| compound | symmetry | system | measured | theory | remark | electron affinity (EA) [eV] |
|---|---|---|---|---|---|---|
| Li2CaSiO4(100) | I-42m | 12.6 Å thick film | - | DFT (r2SCAN) | - | 2.7 |
| Al3PAs2(100) | I-4m2 | 8.0 Å thick film | - | PBEsol+D3(BJ) | - | 4.2 |
| Li2CdZnP2(11-20) | R3m | 4.2 Å thick film | - | DFT (PBEsol) | - | 2.8 |
| ScN | - | (001) film, about 11 Å thick, with Y for the outermost Sc | - | LAK | - | 1.9 |
| low cristobalite (SiO2) | - | (001) facet, 5.3 Å thick film | SiO2 (amorphous): electron affinity = 0.9 eV (298 K) | hybrid DFT (HSE06) | - | 4.3 |
| Rb2O(10-11) | R-3m | 14.6 Å thick film | - | DFT (PBEsol) | - | 1.4 |
| Zn2SeTe(11-20) | R3m | 6.2 Å thick film | - | DFT (PBEsol) | - | 3.8 |
| Ga5P4As(010) | Cm | 7.8 Å thick film | - | DFT (PBEsol) | - | 4.2 |
| SnGeO2 | - | nanosheet | - | BLYP | - | 2.5 |
| In2SeS | R3m | nanosheet, 1 monolayer | - | DFT (PBE) | doubtful | 4.6 |
| Al5P2As3(100) | I-4m2 | 5.9 Å thick film | - | DFT (PBEsol) | - | 5.2 |
| alpha-Li2O(111) | - | 5.3 Å thick film | - | PBE+D3 | - | 1.0 |